DFT results

Task: estimate the DFT (PBEsol) result for Cu2PdY3 in P4/mmm, tetragonal.
Answer: resistivity ρ at 300 K 26.3 μΩ-cm

Task: estimate the DFT (PBEsol) result for Cu6PdPt in P4/mmm, tetragonal.
Answer: resistivity ρ at 300 K 3.2 μΩ-cm

Q: What does DFT (PBEsol) give for LaRuSc in P4/nmm, tetragonal?
A: The resistivity ρ at 300 K is 50.6 μΩ-cm.

Task: estimate the DFT (PBEsol) result for AlAu2CaGa in I-4m2, tetragonal (with the lattice vectors of CaZn2GaAl).
Answer: resistivity ρ at 300 K 16.2 μΩ-cm

Q: What does DFT (PBEsol) give for ZrNi4In in F-43m?
A: The resistivity ρ at 300 K is 46.2 μΩ-cm.

Q: What does DFT (r2SCAN) give for Al5Ga in Cmmm, orthorhombic?
A: The resistivity ρ at 300 K is 3.4 μΩ-cm.

Q: What does DFT (PBEsol) give for Ti2W5 in R-3m?
A: The resistivity ρ at 300 K is 11.3 μΩ-cm.

Q: What does DFT (r2SCAN) give for AgCuZr6 in Pm-3, cubic?
A: The resistivity ρ at 300 K is 88.4 μΩ-cm.

Task: estimate the DFT (r2SCAN) result for AgLi2Sn in F-43m, cubic.
Answer: resistivity ρ at 300 K 9.1 μΩ-cm

Task: estimate the DFT (PBEsol) result for Au3Nb in P4/mmm, tetragonal.
Answer: resistivity ρ at 300 K 11.6 μΩ-cm

Task: estimate the DFT (PBEsol) result for Al2C4Ti5V in P3m1, trigonal.
Answer: resistivity ρ at 300 K 32.7 μΩ-cm

Q: What does DFT (r2SCAN) give for CGaV2 in R-3m, rhombohedral?
A: The resistivity ρ at 300 K is 24.6 μΩ-cm.